Simulation summary

Formula; Case; Functional; Remark; Result
one substitutional Ag in the first layer of Ni(100) in its ferromagnetic state; -; rev-vdW-DF2; this method missed its lab check on pure metals; "substitution energy (Ag taken from solid Ag, Ni returned to ferromagnetic solid Ni) -0.18 eV; segregation energy (from the like site 5.2 Å deep, negative if this site is favored) -1.28 eV"
tetragonal germanium oxide; Al substituting for Ge (Al_Ge), net spin moment: 1 μB for charge 0, 0 μB for charge -1; DD-r2SCAN; -; "mass-weighted displacement ΔQ between the charge states (0/-1) 2.31 amu^½ Å; largest displacement of an atom between the charge states (0/-1) 0.19 Å"
β-ZrF₄(100) surface; ligand transfer F* + Ga(CH3)3 → CH3* + GaF(CH3)2, which hands CH3 to a top Zr atom (originally bonded to 6 F), cell area 1.54 nm²; transition-state theory on r2SCAN+rVV10; "this method missed its lab check on barriers; a higher saddle may lie on the way; a lower path may exist; the products lie above the transition state"; "log10 of the rate of crossing the barrier in s⁻¹ (from the gas at 1 Torr, per free site, 350 °C) 4.2; log10 of the rate constant of crossing the barrier in s⁻¹ (from the adsorbed state, 150 °C) 10.2; log10 of the rate constant of crossing the barrier in s⁻¹ (from the adsorbed state, 250 °C) 10.6; log10 of the rate constant of crossing the barrier in s⁻¹ (from the adsorbed state, 350 °C) 10.8"
near-interfacial B_Si defect with H incorporated in Si₄O₅N₂-on-Si(001); 3.5 angstroms inside the silicon from interface 1; r2SCAN; "one site in one model; one charge is only metastable; the same calculation in HSE06 missed its lab check"; transition level above valence band of Si (0/-1) 1.07 eV